DFT results

| compound | symmetry | theory | remark | result |
|---|---|---|---|---|
| monoclinic LiSbTe₂ | #5 | DFT (PBEsol) | - | density ρ 5.758 g cm⁻³; mean distance to the closest neighbouring atom 2.954 Å; unit-cell edge length a 14.19 Å; lattice constant b 8.546 Å; lattice parameter c 10.16 Å; angle β between the conventional lattice vectors a and c 134.0 ° |
| orthorhombic BaO₆PbTi₂ | #25 | r2SCAN meta-GGA | - | cell volume per atom 13 Å³ per atom |
| CuPt-ordered In2PAs | R3m | DFT (PBE) | - | formation energy from the elements -0.2 eV atom⁻¹ |
| monoclinic Ga₃LuO₆ | #8 | SevenNet-0 (machine-learned potential) | without LO-TO splitting | highest Γ-point phonon frequency 749 cm⁻¹ |